When a nanosheet of SeTeW is calculated with PET-OMAD-S (machine-learned potential), the lowest q = 0 optical phonon frequency ν_opt (minus sign if imaginary) is 84.16 1/cm.

We ran DFT (LDA) on Cu3AsSe4 (I-42m) (+2% biaxial strain in the (001) plane, other dimensions held) and found that its density of electronic states g(E) within roughly 0.2 eV on either side of the Fermi level is 0.357 states/eV per atom, its strain energy E_s is 8.129 meV atom⁻¹ and its average in-plane stress (tensile positive) is 3.124 GPa.

We ran DFT-PBE on ecandrewsite (O3TiZn) (+2.4% uniaxial strain along [11-20]) and found that its volume is 10.7 Å3/atom.

When gold indium tin antimonide (Au2InSn2Sb) (P-4m2) is calculated with DFT-PBEsol, the computed energy gap is 0.00 eV.

We ran DFT-PBE on barium aluminum tantalum oxide (Ba2AlTaO6) (P4/mmm) (+3.6% shear strain between [100] and [001]) and found that its computed E_g (direct) is 1.322 eV.

We ran DFT-PBE on NbMnC (Pnc2) (remark: doubtful: it includes the strain energy of another functional's geometry) and found that its enthalpy of formation is -0.21 eV per atom.

When a nanosheet of NbS2Se2Ta is calculated with DFT-PBE, the work function φ is 4.93 eV.

We ran DFT-r2SCAN on Al2Ga2GeO8 (C2/m) and found that its hole effective mass m_h* harmonically averaged over directions is 3.682 mₑ.